HISS predicts that the (1 1 0) ordered CdS₀.₅Se₀.₅ surface in I4̄2d, no. 122 (6.3 Å film) has a computed bandgap energy of 2.89 eV. HSE06 gives neutral Oᵢ in Hf₈C₄N₃ in C2/m, no. 12 (30-atom cell) an average DOS within approximately ±0.4 eV of the Fermi level of 0.195 states/eV per atom.